First-principles data

Formula & Symmetry & Functional & Result \\
\hline
SrCaGaSi & No. 38 & r2SCAN & field gradient Vzz (Si) -1.86 ×10²¹ V/m²; field gradient's asymmetry (Si) 0.31 \\
Ni3TiSn2(PO4)6 & R3 & r2SCAN+U & electron mass (in the ab plane) 28 m_e; electron mass (along c) 7.3 m_e \\
SrSn(PO$_4$)$_2$ & No. 15 & r2SCAN & bulk modulus 74 GPa \\
FeCo$_4$ & No. 87 & r2SCAN & colour CIELAB (L*) 75; colour CIELAB (a*) 1; colour CIELAB (b*) -5; colour CIELAB (C*) 5 \\
MgGaSi & No. 62 & r2SCAN & resistivity times mean free path along worst axis 35.7 ×10⁻¹⁶ Ω m² \\
C$_{12}$H$_{19}$N$_3$O$_5$ & No. 5 & r2SCAN + SOC & valence spin splitting 0.00 meV; conduction spin splitting 0.00 meV \\
SrNiCoF6 & P-31c & r2SCAN+U & shear modulus 27.2 GPa; Young's modulus 73.1 GPa; Poisson ratio 0.34; density 4.17 g/cm³; hydrostatic bulk modulus 75.9 GPa; universal anisotropy index 1.2 \\
CdTl$_2$GePo$_4$ & No. 121 & HSE06 & theoretical band gap 0.19 eV \\
CsRbSn$_2$Bi$_2$ & No. 156 & r2SCAN+rVV10 & quadrupole coupling size (Rb) 7.30 MHz; highest NQR line (Rb) 3.65 MHz \\
Cr$_2$RhTe$_6$ & No. 162 & r2SCAN+rVV10 & log moment slope with log volume 0.48; hydrostatic bulk modulus 41.3 GPa \\
DyRu2Zn20 & Fd-3m & r2SCAN & states at the Fermi level 0.30 per eV per atom \\
KLaMgS$_3$ & No. 62 & r2SCAN+rVV10 & electron density of states mass 4.4 m_e; effective density of conduction states at 300 K 2.3e+20 per cm³; distance to the next conduction band 0.00 eV; hole mass 1.2 m_e; hole density of states mass 1.6 m_e; effective density of valence states at 300 K 5.2e+19 per cm³ \\
Ti$_4$AlSnC$_2$ & No. 187 & r2SCAN & nearest neighbours (Ti–C) 2.12 Å; nearest neighbours (Ti–Al) 2.88 Å; nearest neighbours (Ti–Sn) 2.95 Å \\
RhIr$_2$Zn$_5$ & No. 139 & r2SCAN & absorption of a small sphere in water (400 to 700 nm) 18 μm²/μm³; absorption of a small sphere in water (700 to 1350 nm) 5.3 μm²/μm³ \\
Y$_2$MgZrN & No. 123 & r2SCAN & states at the Fermi level 0.61 per eV per atom \\
CsCoRhCl$_6$ & No. 5 & r2SCAN+U+rVV10 & quadrupole coupling size (Co) 85.7 MHz; highest NQR line (Co) 18.4 MHz; field gradient Vzz (Rh) 1.03 ×10²¹ V/m²; field gradient's asymmetry (Rh) 0.16 \\